Computed values

| Compound | Case | Theory | Remark | Result |
|---|---|---|---|---|
| cyclo[CCCCH(O)CHCH] adsorbed on Mo(321) | - | RPBE//rev-vdW-DF2 | the same calculation in rev-vdW-DF2 missed its lab check | formation energy (against H2O(g), CH4(g) and H2(g)) 7.53 eV |
| O vacancy in the vicinity of the a-In$_{3}$GaZn$_{2}$O$_{8}$/a-HfO$_{2}$ interface | a-HfO$_{2}$ side, 4.3 Å from interface 2, site with 3 Hf nearest neighbors, Fermi level at the valence band maximum of a-In$_{3}$GaZn$_{2}$O$_{8}$, O$_{2}$ molecule reference | HISS | one site in one model; a lower structure may be missing; not checked against measurements | formation energy (charge +2) -2.97 eV |
| cyclo[CH$_{2}$CH$_{2}$CH$_{2}$CHCHCH]* on Cu(111) | - | rev-vdW-DF2 | this method missed its lab check | formation energy (against CH4(g) and H2(g)) 5.36 eV |
| Ru(cyclo[C(CH$_{2}$CH$_{3}$)CCHCHCH])/Ru(10$\bar{1}$5) | - | RPBE//rev-vdW-DF2 | the same calculation in rev-vdW-DF2 missed its lab check | formation energy (against Ru(s), CH4(g) and H2(g)) 7.69 eV |
| chain-C6 adsorbed on Al-terminated Al3Ti(110) | chain-C6: a chain of bare carbon atoms | RPBE//rev-vdW-DF2 | the same calculation in rev-vdW-DF2 missed its lab check | formation energy (against CH4(g) and H2(g)) 12.09 eV |
| interstitial O$_{2}$ molecule in a-InGaO with In:Ga = 1:2 | site next to a void, relaxing at q = 0 to triplet O$_{2}$ with no O–metal bonds, Fermi level at the CBM, referenced to gas-phase O$_{2}$ | DD-PBE0 | a learned potential made the glass; not checked against measurements, and a related check on crystals missed; without dispersion; one site in one model; includes a lasting rearrangement of the glass | formation energy (charge -1) 0.27 eV; formation energy (charge -2) -0.83 eV |
| SiH2N(CH3)2 adsorbed on Si-terminated IrSi(011) (axes b < a < c) | - | r2SCAN+rVV10//rev-vdW-DF2 | the same calculation in rev-vdW-DF2 missed its lab check; some starts fell apart, so it may be short-lived | formation energy (against CH4(g), NH3(g), SiH4(g) and H2(g)) -1.17 eV |
| interstitial molecular N$_{2}$ in amorphous InGaZnO$_{4}$ quenched at 270 K/ps | void-adjacent site where it sits as molecular N$_{2}$ in charge state 0, neither N bonded to a metal, E$_{F}$ at the CBM, relative to N$_{2}$ gas | HSE06 | a learned potential made the glass; not checked against measurements; without dispersion; one site in one model | formation energy (charge 0) 1.11 eV |
| peroxide defect formed by hole self-trapping (charge state +2) in amorphous In-Ga-Zn-O (In:Ga:Zn = 2:1:2) | on atoms within a few Å of an O site at the top of the valence band, originally bonded to Zn at 1.91 Å, Zn at 1.95 Å, In at 2.04 Å, Zn at 2.22 Å, Fermi level at the conduction band minimum, against the perfect film | HSE06 | a learned potential made the glass; not checked against measurements, and a related check on crystals missed; one site in one model | formation energy (charge +2) 3.49 eV |
| N adatom on Ir(111) precovered with 7.8 CH per nm² | supercell area of 1.03 nm² | RPBE//rev-vdW-DF2 | the same calculation in rev-vdW-DF2 missed its lab check on clean surfaces | formation energy (against NH3(g) and H2(g)) 1.58 eV; change in adsorption energy from the clean surface (positive if weaker) 0.67 eV |
| Al(iPr-amd)I adsorbed on Al/Ni-terminated NiAl(110) | iPr-amd: N,N'-diisopropylacetamidinate | optB88-vdW//rev-vdW-DF2 | the same calculation in rev-vdW-DF2 missed its lab check; a bond is so stretched that an adsorbate may be little more than its pieces; some starts fell apart, so it may be short-lived | formation energy (against Al(s), CH4(g), NH3(g), HI(g) and H2(g)) 2.45 eV |
| Al/Rh-terminated RhAl(110) with adsorbed Rh(CH$_{2}$CHCH$_{2}$)$_{2}$(CH$_{2}$CHCH) | - | optB88-vdW//rev-vdW-DF2 | the same calculation in rev-vdW-DF2 missed its lab check | formation energy (against Rh(s), CH4(g) and H2(g)) 8.54 eV |
| O interstitial in amorphous In-Zn-O (In:Zn = 1:3) | at a site where it rests at charge 0 as a peroxide ion, with O bonded to Zn at 1.98 Å, In at 2.13 Å, and O bonded to Zn at 1.95 Å, Zn at 2.16 Å, Zn at 2.19 Å, Fermi level at the conduction band minimum, against ½O2 | HISS | a learned potential made the glass; not checked against measurements, and a related check on crystals missed; a single hole may be bound too weakly; one site in one model | formation energy (charge -1) -0.07 eV |
| Co(cyclo[CCHCHCHCH])(CO)2 adsorbed on Co/Si-terminated CoSi(100) | - | rev-vdW-DF2 | this method missed its lab check; some starts fell apart, so it may be short-lived | formation energy (against Co(s), CH4(g), H2O(g) and H2(g)) 7.51 eV |
| SiCl$_{2}$I adsorbed on the Si-terminated TiSi(210) surface (b < c < a) | - | RPBE//rev-vdW-DF2 | the same calculation in rev-vdW-DF2 missed its lab check; some starts fell apart, so it may be short-lived | formation energy (against HCl(g), SiH4(g), HI(g) and H2(g)) -2.74 eV |
| one N atom replacing one O atom in amorphous Ga-Zn oxide (Ga:Zn atomic ratio 1:2) | O site, original bond lengths 1.92 Å (Ga) and 1.96, 1.99, 2.09 Å (Zn), Fermi energy at the CBM, relative to ½N$_{2}$ and ½O$_{2}$ | DD-PBE0 | a learned potential made the glass; not checked against measurements, and a related check on crystals missed; a single hole may be bound too weakly; one site in one model | formation energy (charge 0) 4.72 eV |
| Cl on O's site in amorphous Ga-Zn oxide (Ga:Zn = 5:1) | at an O site originally bonded to Ga at 1.83 Å, Ga at 1.84 Å, Ga at 1.92 Å, Fermi level at the conduction band minimum, against ½Cl2 and ½O2 | HSE06 | a learned potential made the glass; not checked against measurements; one site in one model; the ion has left its site, so it's more like an interstitial near a neutral vacancy | formation energy (charge -1) 4.26 eV |
| O vacancy in the vicinity of the a-Al$_{2}$O$_{3}$/a-ZrO$_{2}$ interface | with the Fermi level at the a-ZrO$_{2}$ VBM and O$_{2}$ molecules as reference state, 0.3 Å into a-Al$_{2}$O$_{3}$ from interface 2, bonds to 1 aluminum and 2 zirconium | HSE06 | one site in one model; the defect moves or rebonds away from this site; not converged with the cell's size; a lower structure may be missing; not checked against measurements | formation energy (charge +2) -3.10 eV |
| CH3C(CH)(CH3)NH2 adsorbed on Ni(111) | - | RPBE//rev-vdW-DF2 | the same calculation in rev-vdW-DF2 missed its lab check | formation energy (against CH4(g), NH3(g) and H2(g)) 4.32 eV |
| cyclo[CCCHCHCH] adsorbed on Si/Ti-terminated C54-TiSi2(131) (axes a < b < c) | - | rev-vdW-DF2 | this method missed its lab check | formation energy (against CH4(g) and H2(g)) 4.47 eV |
| adsorbed MoO on tetragonal MoSi$_{2}$(112) (Si termination, 12.1 O/nm² preadsorbed) | supercell area of 1.24 nm² | r2SCAN+rVV10//rev-vdW-DF2 | the same calculation in rev-vdW-DF2 missed its lab check on clean surfaces; the surface itself rearranges; the layer rearranges into a higher form than its reference, and a lower one may exist; an adsorbed atom has sunk below the surface; the layer has a lower arrangement that the search missed; may include a further rebuilding of the surface | formation energy (against Mo(s), H2O(g) and H2(g)) 0.30 eV; change in adsorption energy from the clean surface (positive if weaker) 1.04 eV |
| N_O defect in amorphous Ga$_{2}$O$_{3}$ | O site, pre-defect bonds to Ga of 1.84/1.84/1.91 Å, E$_{F}$ = E$_{C}$, vs. ½N$_{2}$ and ½O$_{2}$ | DD-PBE0 | a learned potential made the glass; not checked against measurements, and a related check on crystals missed; a single hole may be bound too weakly; one site in one model; may include the glass's own relaxation | formation energy (charge 0) 4.26 eV |
| O adatom on Rh(111) precovered with 6.0 CH$_{3}$C per nm² | supercell area of 1.01 nm² | optB88-vdW//rev-vdW-DF2 | the same calculation in rev-vdW-DF2 missed its lab check on clean surfaces | formation energy (against H2O(g) and H2(g)) 0.43 eV; change in adsorption energy from the clean surface (positive if weaker) 0.27 eV |
| SiF3 adsorbed on Si-terminated TaSi2(10-12) | - | r2SCAN+rVV10//rev-vdW-DF2 | the same calculation in rev-vdW-DF2 missed its lab check | formation energy (against HF(g), SiH4(g) and H2(g)) -4.72 eV |
| O interstitial in amorphous In-Ga-O (In:Ga = 1:5) | site geometry at q = 0: peroxide, O(1)–Ga 1.93, 2.01 Å, O(2)–Ga 1.94, 2.18 Å, E$_{F}$ = E$_{C}$, ½O$_{2}$ reference | DD-PBE0 | a learned potential made the glass; not checked against measurements, and a related check on crystals missed; a single hole may be bound too weakly; one site in one model | formation energy (charge -1) -0.42 eV |
| CH adsorbed on Pt(111) | - | rev-vdW-DF2 | this method missed its lab check | formation energy (against CH4(g) and H2(g)) 0.58 eV |
| germanium vacancy close to the interface between SiO$_{2}$ and Si$_{0.75}$Ge$_{0.25}$(001) strained to the Si lattice constant | 0.5 Å into the Si0.75Ge0.25 from interface 1, at a site bonded to 1 Ge + 3 Si, Fermi level at the VBM of Si0.75Ge0.25, against Ge | HSE06 | one site in one model; includes a wider rearrangement of the stack; not checked against measurements | formation energy (charge 0) 0.48 eV |
| SiIN(C(CH3)(NCH3))(CH3) adsorbed on Si-terminated MnP-type RhSi(011) (axes b < a < c) | - | RPBE//rev-vdW-DF2 | the same calculation in rev-vdW-DF2 missed its lab check | formation energy (against CH4(g), NH3(g), SiH4(g), HI(g) and H2(g)) 3.19 eV |
| CH$_{2}$N adsorbed on Si-terminated t-WSi$_{2}$(112) | - | rev-vdW-DF2 | this method missed its lab check | formation energy (against CH4(g), NH3(g) and H2(g)) 0.85 eV |
| O interstitial in 1:2:1 (In:Ga:Zn) amorphous In-Ga-Zn oxide | at a site where it rests at charge 0 as a peroxide ion, with O bonded to Zn at 2.00 Å, Zn at 2.03 Å, Zn at 2.14 Å, and O bonded to Ga at 2.03 Å, Fermi level at the conduction band minimum, against ½O2 | HSE06 | a learned potential made the glass; not checked against measurements, and a related check on crystals missed; a single hole may be bound too weakly; one site in one model | formation energy (charge -1) 0.54 eV |
| O-site F dopant in amorphous InGaZnO (In/Ga/Zn = 2/3/1) | relative to half a molecule each of F$_{2}$ and O$_{2}$, electron chemical potential at the CBM, O site with original nearest neighbours Ga at 1.87, 1.93 Å and In at 2.18 Å | HISS | a learned potential made the glass; not checked against measurements; one site in one model | formation energy (charge +1) -0.44 eV; formation energy (charge -1) 1.66 eV |
| CHCHCO on Co(0001) | - | rev-vdW-DF2 | this method missed its lab check | formation energy (against CH4(g), H2O(g) and H2(g)) 3.52 eV |